formula  case  functional  remark  initial-state O 1s core-level binding energy shift relative to the O average in the defect-free film [eV]  initial-state ΔBE(O 1s) vs. the same atom without the defect [eV]
amorphous InGaZnO4 of low density (5.24 g/cm³)  O atom (bonded to 2 Ga and 1 Zn; 2.84 Å from the defect) at interstitial H (charge -1; as a hydroxyl; nearest metals Zn at 2.6 Å, In at 2.7 Å, In at 2.7 Å, Ga at 3.0 Å and Ga at 3.3 Å)  DFT-r2SCAN  not checked against measurements; a learned potential made the glass; metals trap two of the electrons, and in HSE06 such forms are almost never as stable as charge +1; includes a lasting rearrangement of the glass; without the cell's charged background, about 0.2 eV higher per unit of positive charge; with the core hole its sign may differ  0.04  0.23